DFT results

We ran r²SCAN+U+rVV10 on HgMnI2 (R-3m) and found that its VB1–VB2 splitting in the spin channel of the VBM is 0.01 eV.
When YPd14Sn (P4/mmm) is calculated with r²SCAN, the mean ε2 over 800–2500 nm (interband only, no Drude term) is 49.
When Y2Ni6Ge3 (P-62m) is calculated with r²SCAN, the Y 4d orbital occupancy per atom is 2.2, the barycentre of the filled part of the Y 4d band referenced to the Fermi energy is -2.85 eV, the Ni 3d orbital occupancy per atom is 8.9, the barycentre of the filled part of the Ni 3d band referenced to the Fermi energy is -1.88 eV, the Ge 4s orbital occupancy per atom is 1.4 and the barycentre of the filled part of the Ge 4s band referenced to the Fermi energy is -9.42 eV.
We ran r²SCAN+rVV10 on RbCaAlS3 (Cmcm) and found that its E above hull is 75 meV/atom, its cohesive energy of the solid is 4.45 eV/atom and its crystal density is 2.61 g/cm3.
We ran r²SCAN on HfCo2Ni (P4/mmm) and found that its electric field gradient V_zz at Hf is -1.18 ×10²¹ V/m², its η_Q(Hf) is 0.00, its modulus of the hafnium nuclear quadrupole coupling e²Qq/h is 96.1 MHz, its highest pure quadrupole resonance frequency of hafnium is 20.6 MHz, its electric field gradient V_zz at Co is 3.21 ×10²¹ V/m² and its η_Q(Co) is 0.17.
When SrLa2Fe2O7 (I4/mmm) is calculated with HSE, the magnitude of the largest Fe magnetic moment within atomic spheres is 3.89 μ_B.
We ran r²SCAN on Y6Ir2Ga (Immm) and found that its real dielectric function ε_1(633 nm) is -0.94 and its imaginary part of the dielectric function at 633 nm is 20.
When Mn2Co3Ge (Cmmm) is calculated with r²SCAN, the Drude plasma energy ħΩ_p is 3.13 eV, the r.m.s. Fermi speed is 2.92 ×10⁵ m/s, the bulk resistivity × electron mean free path is 16.5 ×10⁻¹⁶ Ω m², the ω_p,min is 2.75 eV, the maximum plasma frequency is 3.59 eV and the ρλ product along the best axis is 13.1 ×10⁻¹⁶ Ω m².